1. NiCl3 (Fdd2): GGA-PBE mean atomic volume 22.8 A^3/atom
2. CaMg2P2 (P-3m1, #164), spin polarisation off: r²SCAN mean atomic volume 21.6 A^3/atom
3. SnGeSe2 (R-3m): GGA-PBE formation energy -0.31 eV atom⁻¹
4. Rb2AgAuI6 (C2/m, #12): r2SCAN+rVV10 mean atomic volume 39.1 A^3/atom